Calculated properties

Formula; Space group; Theory; Principal component of the electric field gradient at the yttrium site [×10²¹ V/m²]; Principal component of the electric field gradient at the titanium site [×10²¹ V/m²]; Principal component of the electric field gradient at the iron site [×10²¹ V/m²]; EFG asymmetry (Fe)
YTiFe₄; F4̄3m, No. 216; r²SCAN; 0.00; 0.00; -7.40; 0.00